crystal & symmetry & functional & nearest neighbours (Cu–Cu) [Å] & nearest neighbours (Cu–Zn) [Å] & nearest neighbours (La–Cu) [Å] \\
\hline
La2Cu3Zn2 & Cmcm & r2SCAN & 2.38 & 2.58 & 2.99 \\